{"formula": "the gas-phase dissociative electron attachment e⁻ + SiO → Si⁻ + O", "xc": "CCSD(T)//ωB97X-D3(BJ)", "remark": "not checked against measurements", "thermochemical threshold energy at 0 K [eV]": 6.72}
{"formula": "gas-phase ion-pair formation e⁻ + Ru(MeCp)H → Ru(MeCp)⁺ + H⁻ + e⁻", "xc": "ωB97M-V//ωB97X-D3(BJ)", "remark": "not checked against measurements", "thermochemical threshold energy at 0 K [eV]": 8.00}
{"formula": "F⁻ production by DEA to gas-phase YFCl2 with YCl2 as the neutral fragment", "xc": "ωB97M-V//ωB97X-D3(BJ)", "remark": "not checked against measurements", "thermochemical threshold energy at 0 K [eV]": 3.50}
{"formula": "gas-phase dissociative electron attachment e⁻ + Hf(CF3)(OMe)3 → Hf(OMe)3 + CF3⁻", "xc": "ωB97M-V//ωB97X-D3(BJ)", "remark": "not checked against measurements", "thermochemical threshold energy at 0 K [eV]": 1.80}
{"formula": "the gas-phase dissociative electron attachment e⁻ + RuOI → RuO + I⁻", "xc": "ωB97M-V//ωB97X-D3(BJ)", "remark": "not checked against measurements; a ground state's spin is unsure", "thermochemical threshold energy at 0 K [eV]": -0.47}
{"formula": "gas-phase ion-pair formation e⁻ + GeMe(SiH3) → Ge(SiH3)⁺ + CH3⁻ + e⁻", "xc": "ωB97M-V//ωB97X-D3(BJ)", "remark": "not checked against measurements", "thermochemical threshold energy at 0 K [eV]": 10.04}
{"formula": "gas-phase dissociative ionization e⁻ + Ni(MeCp)(OH) → Ni(OH)⁺ + MeCp + 2 e⁻", "xc": "PBE0-D3(BJ)//ωB97X-D3(BJ)", "remark": "not checked against measurements", "thermochemical threshold energy at 0 K [eV]": 11.72}
{"formula": "gas-phase ion-pair formation e⁻ + 2-C5F8 → C2F5⁺ + CF3CC⁻ + e⁻", "case": "parent molecule: octafluoro-2-pentyne", "xc": "r2SCAN-D4//ωB97X-D3(BJ)", "remark": "not checked against measurements", "thermochemical threshold energy at 0 K [eV]": 10.36}
{"formula": "gas-phase dissociative electron attachment e⁻ + ZrCpBr → ZrCp + Br⁻", "xc": "B2GP-PLYP-D3(BJ)//ωB97X-D3(BJ)", "remark": "not checked against measurements; a ground state's spin is unsure", "thermochemical threshold energy at 0 K [eV]": 1.91}
{"formula": "gas-phase dissociative ionization e⁻ + MgH(OMe) → Mg(OMe)⁺ + H + 2 e⁻", "xc": "PBE0-D3(BJ)//ωB97X-D3(BJ)", "remark": "not checked against measurements", "thermochemical threshold energy at 0 K [eV]": 10.28}
{"formula": "the gas-phase dissociative electron attachment e⁻ + Ru(CO)4(PH3) → Ru(CO)4⁻ + PH3", "xc": "B2GP-PLYP-D3(BJ)//ωB97X-D3(BJ)", "remark": "not checked against measurements", "thermochemical threshold energy at 0 K [eV]": -0.56}
{"formula": "the gas-phase dissociative ionization e⁻ + IrI(CO)3 → Ir(CO)3⁺ + I + 2 e⁻", "xc": "B2GP-PLYP-D3(BJ)//ωB97X-D3(BJ)", "remark": "not checked against measurements", "thermochemical threshold energy at 0 K [eV]": 10.84}